First-principles data

Formula & System & Functional & Remark & Result \\
\hline
t-HfO2 (100) slab in vacuum (P42/nmc, 8 cation layers) & indexed on a 3.6 × 3.6 × 5.2 Å cell, with 1 × (O replaced by NH) on each face per 37 Å² cell & one-shot HSE06 on r2SCAN+rVV10 orbitals and geometries & not checked against measurements; the film left that phase as it relaxed, and what it became depends on the search; rough, as the bare film leaves this phase & reaction energy relative to the bare film per O replaced by NH, with NH3 consumed and H2O released (negative if favorable) 1.136 eV \\
InAs (F-43m) with Sc on 6.25% of the In sites (1.1×10²¹ cm⁻³) & periodic array of neutral dopants, at the undoped r2SCAN+rVV10 lattice, no spin-orbit coupling & r²SCAN & not checked against measurements & mean energy of the second-lowest Sc d level in the conduction band (above the valence band edge) 3.51 eV; bottom of the second-lowest Sc d level in the conduction band (above the valence band edge) 3.14 eV; top of the second-lowest Sc d level in the conduction band (above the valence band edge) 3.81 eV; filling of the second-lowest Sc d level in the conduction band 0.0 %; share on Sc of the second-lowest Sc d level in the conduction band 33 % \\
Ru(0001) (clean surface) & reaction Ru(PhEt)(Et-chd) → Ru(PhEt)* + Et-chd* (Ru(PhEt)(Et-chd) = (1-ethyl-1,4-cyclohexadiene)(ethylbenzene)ruthenium) at a full inhibitor layer of bis(dimethylamino)dimethylsilane (bound by SiMe2(NMe2)2 → SiC6H17N2* + ½ H2; 1.9 per nm²), 1.57 nm² cell & optB88-vdW//r2SCAN+rVV10 & not checked against measurements; a spectator ligand has slipped on or left its metal; the inhibitors move aside, over an unknown barrier & reaction energy from the separated reactants to the adsorbed products -0.71 eV \\
magnesium- and vanadium-codoped wurtzite AlN, with 16.7% and 8.33% of cation sites occupied, respectively & stress-free, one quasi-random Al36Mg8V4N48 cell & HSE06 & - & √(C33^D/ρ) 9.95 km/s \\
H-transfer step from adsorbed CH3N(C)CH3 to the Rh(111) surface, CH3N(C)CH3* → CH3N(C)CH2* + H* & - & harmonic transition-state theory on rev-vdW-DF2 & this method missed its lab check on barriers & log10 of the forward rate constant in s⁻¹ at 200 °C 1.3; log10 of the forward rate constant in s⁻¹ at 300 °C 3.2; log10 of the forward rate constant in s⁻¹ at 400 °C 4.6; 300 °C reverse rate constant per site at unit coverages, log10(k/s⁻¹) 6.9 \\
SiCl3N(CH3)2 adsorbed on the Si-terminated (112) surface of tetragonal WSi2 & - & detailed balance with unit sticking on optB88-vdW//rev-vdW-DF2 & the same calculation in rev-vdW-DF2 missed its lab check on binding energies & desorption rate constant at 200 °C, log10(k/s⁻¹) 8.1; desorption rate constant at 300 °C, log10(k/s⁻¹) 9.9; desorption rate constant at 400 °C, log10(k/s⁻¹) 11.1 \\
β-Si3N4(0001) with 6.0 NH2/nm² and 6.0 NH/nm² & band of the antisymmetric Si-H stretch of SiH2 bonded to I and N (one mode per cell) at the reacting site after the step N-H* + SiH2I2 → N-SiH2I* + HI, 1.5 nm² cell & rev-vdW-DF2 & the product may have lower forms & avg. bond length (stretching bonds) 1.490 angstrom \\
Si3N4 on the polar faces of Al0.25Ga0.75N & N atom (bonded to 3 Si at 1.68 to 1.82 Å; 2.8 Å from the defect's centre; 5.1 Å into the amorphous Si3N4 from the interface at the metal face (0001) of Al0.25Ga0.75N) at an N dangling bond (backed by two Si) (charge -1; 3.2 Å into the amorphous Si3N4 from the interface at the metal face (0001) of Al0.25Ga0.75N) in a stack & HSE06 ΔSCF & atoms' shifts narrowly missed their lab check; one small model of the interface; the defect has rebonded away from its first site; includes this model's interface dipole & ΔEB(N 1s) with respect to the mean EB inside the Al0.25Ga0.75N without the defect -0.17 eV \\